Simulation summary

r2SCAN+D3(BJ)-ATM predicts that HfS8Sn2Zr (I-4m2, no. 119) has a V/N of 23.5 A^3/atom.

AM05 gives Mg4PdPt2Zn (C2/m, no. 12) a density of states within about 0.4 eV of the Fermi energy of 0.335 states/eV per atom.

r2SCAN predicts that a neutral missing platinum atom (v_Pt) (site 2 of 2) in Ba2Pt3 (C2/c, no. 15) (30 atoms per supercell) has a density of states within about 0.4 eV of the Fermi energy of 0.352 states/eV per atom.

PBEsol gives a (001) film of ZrIr2Si (about 10 Å thick (on the ordered crystal's own axes)) a length of lattice vector a of 3.720 angstrom, a b lattice parameter of 9.560 angstrom, a mean nearest-neighbour (NN) spacing of 2.431 angstrom and a vertical height h between the lowest and highest atoms of 9.462 angstrom.

r2SCAN gives BaF6Re (R-3m, no. 166) an E_f of -3.12 eV per atom.

HSE06 gives Ga substituting for Si (6-fold site) in Sc2ZrNi4Si4 (Immm) (1 in 16) a density of states within about 0.4 eV of the Fermi energy of 0.362 states/eV per atom.

PBEsol predicts that Ni5Sn (R32, no. 155) (remark: doubtful: the average over energy may be far from the value at the Fermi level itself, and can even change the other way) has a density of states within about 0.4 eV of the Fermi energy of 1.514 states/eV per atom.

r2SCAN predicts that a neutral missing silicon atom (v_Si) (9-fold site) in Rh6Si4Y (P-6m2, no. 187) (33-atom supercell, referenced to the pure elements) has an E_f of 4.46 eV.